## Σ3 (112)[1-10] symmetric tilt CSL boundary in CsCl-type RhAl with Rh substituted by W, substitutional at a Rh site 1.4 Å from the GB plane, one solute per 0.87 nm²
DFT (r2SCAN) results
remark: not checked against measurements
solute binding energy relative to a substitutional site in bulk RhAl, negative if bound: 0.04 eV